Calculated properties

formula  method  remark  energy change of the surface reaction, each species adsorbed on its own [eV]
decomposition of chemisorbed or physisorbed CH₂CHCHCH₂ to surface-bound CH₂CHCHCH and H on Hf/N-terminated HfN(100)  optB88-vdW//rev-vdW-DF2  not checked against measurements  0.74